crystal, symmetry, functional, Sc 3d electron count per atom (filled states), occupied Sc 3d band centre relative to E_F [eV], Hf 5d electron count per atom (filled states), occupied Hf 5d band centre relative to E_F [eV]
hexagonal Hf5 Sc1, "P-62m, hexagonal", r2SCAN, 1.8, -1.38, 3.1, -1.54